Simulation summary

We ran optB88-vdW on Zr2SSeTe2 (P3m1) (-2% uniaxial strain along [1-100]) (remark: doubtful) and found that its average DOS within approximately ±0.2 eV of the Fermi level is 0.226 states/eV per atom. When TaTi (Cmmm) is calculated with r²SCAN, the average DOS within approximately ±0.2 eV of the Fermi level is 1.621 states/eV per atom and the average vF is 3.762 10⁵ m/s. When ordered Ta0.5Nb0.5P (P3m1) is calculated with GGA-PBE (remark: doubtful), the average DOS within approximately ±0.2 eV of the Fermi level is 0.422 states/eV per atom. We ran rev-vdW-DF2 on ZrSi4C3Ge2 (R3m) and found that its average DOS within approximately ±0.2 eV of the Fermi level is 0.326 states/eV per atom. When MoTaSSe3 (P3m1) (+2% biaxial strain in the (0001) plane, other dimensions held) is calculated with LDA, the average DOS within approximately ±0.2 eV of the Fermi level is 0.455 states/eV per atom. We ran LDA on Mo4Ta3Ti (Cmm2) (-0.5% biaxial strain in the (010) plane) and found that its average DOS within approximately ±0.2 eV of the Fermi level is 0.935 states/eV per atom. We ran GGA-PBE on SnEuNP (P3m1) and found that its average DOS within approximately ±0.2 eV of the Fermi level is 0.902 states/eV per atom, its average vF is 1.562 10⁵ m/s and its largest on-site spin moment is 6.361 μB. When ordered Ta0.75Nb0.25C (Pmm2) (+1% uniaxial strain along [001]) is calculated with GGA-PBEsol, the average DOS within approximately ±0.2 eV of the Fermi level is 0.858 states/eV per atom. We ran PBE+D3 on Sn2CGe (P-4m2) and found that its average DOS within approximately ±0.2 eV of the Fermi level is 0.186 states/eV per atom and its average vF is 3.724 10⁵ m/s. When a 2D sheet of MoNbSe2Te2 (-1.5% biaxial strain in its plane) is calculated with WC, the average DOS within approximately ±0.2 eV of the Fermi level is 0.451 states/eV per atom. When Hf3ZrCP3 (Amm2) is calculated with GGA-PBE, the average DOS within approximately ±0.2 eV of the Fermi level is 0.342 states/eV per atom. We ran r²SCAN+SOC on CdPtSeTe (P4/mmm) and found that its average DOS within approximately ±0.2 eV of the Fermi level is 0.333 states/eV per atom. We ran GGA-PBE on rutile-type WO2 (+1.2% biaxial strain in the (001) plane) (remark: doubtful) and found that its average DOS within approximately ±0.2 eV of the Fermi level is 0.239 states/eV per atom. We ran GGA-PBEsol on Sn2La3Ca3 (Pmmm) and found that its average DOS within approximately ±0.2 eV of the Fermi level is 0.994 states/eV per atom. When a 2D sheet of VS2 (-3% uniaxial strain in its plane, at right angles to a shortest lattice vector) is calculated with GGA-PBEsol (remark: doubtful), the average DOS within approximately ±0.2 eV of the Fermi level is 0.512 states/eV per atom. When Bi8AuPd (C222) (-3% biaxial strain in the (100) plane) is calculated with TPSS, the average DOS within approximately ±0.2 eV of the Fermi level is 0.582 states/eV per atom.